Computed values

Q: What does PBE+D3(BJ) give for AsSbNP (P3m1) (using the InSbNP cell parameters)?
A: The mean nearest-neighbour distance is 2.331 Å and the avg. NN distance at the As site (3 neighbors) is 2.096 Å.

Q: What does PBE give for Ta₂TiCo₉ (P3̄m1) (+2.4% strain along [0001], no Poisson relaxation)?
A: The mean nearest-neighbour distance is 2.549 Å, the shortest Ti–neighbor distance in the first coordination shell is 2.556 Å and the d_max from Ti to its first coordination shell is 2.577 Å.

Q: What does PBE give for TaC (P63/mmc) (on the lattice of TaN)?
A: The mean nearest-neighbour distance is 2.242 Å and the avg. NN distance at the C site (6 neighbors) is 2.242 Å.

Task: estimate the PBEsol result for a sheet of ZrSSe (+1% biaxial strain in its plane).
Answer: mean nearest-neighbour distance 2.594 Å, thickness d from the bottommost to the topmost atom 2.990 Å, shortest Zr–neighbor distance in the first coordination shell 2.547 Å and d_max from Zr to its first coordination shell 2.688 Å

Q: What does PBE give for Ge3Si13 (Cm) (+1.6% biaxial strain in the (001) plane, other dimensions held)?
A: The mean nearest-neighbour distance is 2.400 Å, the shortest Ge–neighbor distance in the first coordination shell is 2.439 Å and the d_max from Ge to its first coordination shell is 2.513 Å.

Q: What does PBE give for Ti2Si3C5 (P3m1) (+2.4% uniaxial strain along [1-100], other dimensions held)?
A: The mean nearest-neighbour distance is 1.941 Å, the shortest C–neighbor distance in the first coordination shell is 1.874 Å and the d_max from C to its first coordination shell is 2.109 Å.

Q: What does PBE give for Ga₂Cu (P4/mmm) (using the Al₂Cu cell parameters)?
A: The mean nearest-neighbour distance is 2.516 Å and the avg. NN distance at the Ga site (4 neighbors) is 2.516 Å.

Task: estimate the PBE result for Ti₈C₅ (R3̄m) ((0001) biaxial strain, ε_∥ = -2.25%, ε_⊥ = 0).
Answer: mean nearest-neighbour distance 2.092 Å, shortest Ti–neighbor distance in the first coordination shell 2.084 Å and d_max from Ti to its first coordination shell 2.132 Å

Q: What does PBE give for ScCdInC₂ (P4̄m2) (using the ScZnInC₂ cell parameters)?
A: The mean nearest-neighbour distance is 2.298 Å and the avg. NN distance at the Cd site (4 neighbors) is 2.274 Å.

Task: estimate the PBEsol result for SnGeO₄ (Cmmm) (sheared by +0.75% between the [100] and [001] axes).
Answer: mean nearest-neighbour distance 1.928 Å, shortest O–neighbor distance in the first coordination shell 1.884 Å and d_max from O to its first coordination shell 2.079 Å

Task: estimate the PBEsol result for scandium diboride (P6/mmm) (using the YB₂ cell parameters).
Answer: mean nearest-neighbour distance 2.155 Å and avg. NN distance at the Sc site (12 neighbors) 2.686 Å

Task: estimate the PBEsol result for Cd₄Sn₃Pb (I4̄2m) (using the In₄Sn₃Pb cell parameters).
Answer: mean nearest-neighbour distance 2.994 Å and avg. NN distance at the Cd site (6 neighbors) 3.106 Å

Q: What does PBEsol give for Cs₂SnGeI₆ (P4/m) (-3% strain along [100], no Poisson relaxation)?
A: The mean nearest-neighbour distance is 3.134 Å, the shortest Ge–neighbor distance in the first coordination shell is 2.901 Å and the d_max from Ge to its first coordination shell is 3.051 Å.

Q: What does PBE give for Li₈SiGeO₈ (Amm2) (+1% strain along [010], no Poisson relaxation)?
A: The mean nearest-neighbour distance is 1.828 Å, the shortest Ge–neighbor distance in the first coordination shell is 1.784 Å and the d_max from Ge to its first coordination shell is 1.793 Å.

Q: What does PBEsol give for a 2D slab of TiPSe₃?
A: The mean nearest-neighbour distance is 2.316 Å, the thickness d from the bottommost to the topmost atom is 3.299 Å, the unit-cell edge length a is 6.207 Å and the average distance from the Se site to its first coordination shell is 2.252 Å.

Q: What does PBE give for zinc-blende CdTe (F-43m) (+2.4% biaxial strain in the (001) plane, other dimensions held)?
A: The mean nearest-neighbour distance is 2.912 Å, the shortest Cd–neighbor distance in the first coordination shell is 2.912 Å and the d_max from Cd to its first coordination shell is 2.912 Å.